## w-aluminum nitride, Mg_Al-S_N pair, +1 charge state, S = 1/2, symmetry close to Cs
PBEsol on HSE06 geometries results
net spin on all the Al atoms: 0.02 electrons
net spin on all the Mg atoms: 0.02 electrons
net spin on all the N atoms: 0.90 electrons
net spin on all the S atoms: 0.06 electrons

## protolytic ligand substitution of RhCl₃(g) with (CH₃)₂NNH₂(g) that produces Rh(CH₃N(CH₃)NH)Cl₂(g) and releases HCl(g)
PW6B95-D3(BJ)//ωB97X-D3(BJ) results
remark: the same calculation in ωB97M-V missed its lab check on activation energies; the saddle lies below the separated products; a ground state's spin is unsure
activation enthalpy at 298 K (from separated reactants, singlet path): -139.3 kJ/mol

## otherwise H-covered Ge(001)-2×1, reaction SnH3* + H* → SnH2* + H2(g) (elimination from an adsorbed fragment; the group's H leaves with the other site's H) at the two atoms of one dimer (Ge-SnH3 and Ge-H), 2.56 nm² cell
HSE06-D3(BJ)//r2SCAN+rVV10 with a CCSD(T) cluster correction results
remark: not checked against measurements
activation barrier: 1.76 eV

## rutile GeO2 (space group P42/mnm), Rh on Ge's site, charge 0, spin 1/2, about D2h symmetry, nucleus: Ge with 6 O at 1.88 to 1.91 Å, 3.44 Å from the atom with the most spin, mean of 4 alike
r2SCAN on HSE06 geometries results
remark: the isotropic part lacks core polarization
isotropic ⁷³Ge hyperfine coupling a: 0.83 MHz
axial ⁷³Ge hyperfine coupling b (A∥ = a + 2b): -0.04 MHz